DFT results

[r²SCAN+rVV10] a single Ti adatom on Cu(100) under 1.5% of biaxial tension: minimum adatom–Cu distance in the ground-state adsorption geometry = 2.51 Å, adatom height at the lowest-energy site, relative to the outermost atom of the clean surface = 1.71 Å, Bader charge in the ground-state adsorption site = 0.96 e, adatom local spin magnetic moment, magnitude, by Hirshfeld analysis at the energetically most favorable site = 1.83 Bohr magnetons